gas-phase dipolar dissociation e⁻ + SiH$_{3}$OO → O$_{2}$⁻ + SiH$_{3}$⁺ + e⁻, parent molecule: silylperoxyl radical by r2SCAN-D4//ωB97X-D3(BJ) (remark: not checked against measurements) => thermochemical threshold at 0 K 9.94 eV
gas-phase ion-pair formation e⁻ + ScCl2(SMe) → ScCl(SMe)⁺ + Cl⁻ + e⁻ by PBE0-D3(BJ)//ωB97X-D3(BJ) (remark: not checked against measurements) => thermochemical threshold at 0 K 8.17 eV
the gas-phase dissociative electron attachment e⁻ + CF2Cl → CFCl + F⁻ by B2GP-PLYP-D3(BJ)//ωB97X-D3(BJ) (remark: not checked against measurements) => thermochemical threshold at 0 K 0.65 eV
gas-phase DEA pathway of SeH(NCO) with SeH⁻ as the ionic fragment and NCO as the neutral fragment by B2GP-PLYP-D3(BJ)//ωB97X-D3(BJ) (remark: not checked against measurements) => thermochemical threshold at 0 K 0.48 eV
the gas-phase dissociative ionization e⁻ + GaMe(vinyl) → Ga(vinyl)⁺ + CH3 + 2 e⁻ by CCSD(T)//ωB97X-D3(BJ) (remark: not checked against measurements) => thermochemical threshold at 0 K 9.33 eV
gas-phase dissociative electron attachment e⁻ + LaCp3 → LaCp2 + Cp⁻ by B2GP-PLYP-D3(BJ)//ωB97X-D3(BJ) (remark: not checked against measurements) => thermochemical threshold at 0 K 2.59 eV
the gas-phase dissociative ionization e⁻ + Hf(tBu)(OMe)3 → Hf(tBu)(OMe)2⁺ + OCH3 + 2 e⁻ by PBE0-D3(BJ)//ωB97X-D3(BJ) (remark: not checked against measurements) => thermochemical threshold at 0 K 10.60 eV
gas-phase ion-pair formation e⁻ + SnCl(NMe2) → SnCl⁺ + NMe2⁻ + e⁻ by B2GP-PLYP-D3(BJ)//ωB97X-D3(BJ) (remark: not checked against measurements) => thermochemical threshold at 0 K 9.53 eV
the gas-phase dissociative electron attachment e⁻ + MgCl(OEt) → MgCl⁻ + OEt by r2SCAN-D4//ωB97X-D3(BJ) (remark: not checked against measurements; a structure keeps a stray imaginary mode) => thermochemical threshold at 0 K 2.36 eV
gas-phase dissociative ionization e⁻ + IrCp(N2) → Ir(N2)⁺ + Cp + 2 e⁻ by r2SCAN-D4//ωB97X-D3(BJ) (remark: not checked against measurements) => thermochemical threshold at 0 K 12.11 eV
gas-phase dissociative electron attachment e⁻ + BMe2Br → BMe2 + Br⁻ by PBE0-D3(BJ)//ωB97X-D3(BJ) (remark: not checked against measurements) => thermochemical threshold at 0 K 1.25 eV
electron-impact ion-pair formation from gas-phase P(OH)$_{3}$ yielding P(OH)$_{2}$⁺ and OH⁻ by CCSD(T)//ωB97X-D3(BJ) (remark: not checked against measurements) => thermochemical threshold at 0 K 9.85 eV
the gas-phase dissociative ionization e⁻ + InMe(OH)2 → InMe(OH)⁺ + OH + 2 e⁻ by r2SCAN-D4//ωB97X-D3(BJ) (remark: not checked against measurements) => thermochemical threshold at 0 K 10.33 eV
gas-phase reaction e + AuI$_{2}$ → AuI + I⁺ + 2e by ωB97M-V//ωB97X-D3(BJ) (remark: not checked against measurements) => thermochemical threshold at 0 K 11.94 eV
gas-phase reaction e + MoCl$_{3}$Br$_{2}$ → MoCl$_{2}$Br$_{2}$ + Cl⁺ + 2e by PBE0-D3(BJ)//ωB97X-D3(BJ) (remark: not checked against measurements) => thermochemical threshold at 0 K 14.83 eV
gas-phase dissociative electron attachment e⁻ + SnCl3(NMe2) → SnCl3 + NMe2⁻ by B2GP-PLYP-D3(BJ)//ωB97X-D3(BJ) (remark: not checked against measurements) => thermochemical threshold at 0 K 2.07 eV
gas-phase ion-pair formation e⁻ + MoCl(OEt) → Mo(OEt)⁺ + Cl⁻ + e⁻ by PBE0-D3(BJ)//ωB97X-D3(BJ) (remark: not checked against measurements) => thermochemical threshold at 0 K 7.83 eV
formation of the ion–neutral complex GeH$_{2}$⁺ from Ge(O)H$_{2}$ by electron impact in the gas phase (other products: O + 2e⁻) by B2GP-PLYP-D3(BJ)//ωB97X-D3(BJ) (remark: not checked against measurements) => thermochemical threshold at 0 K 13.36 eV
dipolar dissociation (DD) channel e⁻ + IrF(NH$_{2}$) → F⁻ + [Ir(NH$_{2}$)]⁺ + e⁻ (gas phase) by ωB97M-V//ωB97X-D3(BJ) (remark: not checked against measurements; a ground state's spin is unsure) => thermochemical threshold at 0 K 9.39 eV
gas-phase ion-pair formation e⁻ + SiPh(OMe) → Si(OMe)⁺ + Ph⁻ + e⁻ by CCSD(T)//ωB97X-D3(BJ) (remark: not checked against measurements) => thermochemical threshold at 0 K 8.81 eV
dipolar dissociation (DD) channel e⁻ + ZrHF → F⁻ + [ZrH]⁺ + e⁻ (gas phase) by CCSD(T)//ωB97X-D3(BJ) (remark: not checked against measurements) => thermochemical threshold at 0 K 10.09 eV
the gas-phase dissociative electron attachment e⁻ + AlCpH2 → AlCpH + H⁻ by r2SCAN-D4//ωB97X-D3(BJ) (remark: not checked against measurements) => thermochemical threshold at 0 K 2.50 eV
gas-phase dissociative electron attachment e⁻ + MoOCl(OEt) → MoO(OEt) + Cl⁻ by CCSD(T)//ωB97X-D3(BJ) (remark: not checked against measurements; some of this molecule's thresholds have a large triples correction) => thermochemical threshold at 0 K 0.77 eV
gas-phase dissociative ionization e⁻ + 4-ClC6H4NH2 → C6H4Cl (SMILES Clc1cc[c]cc1) + NH2⁺ + 2 e⁻, parent molecule: 4-chloroaniline by ωB97M-V//ωB97X-D3(BJ) => thermochemical threshold at 0 K 15.62 eV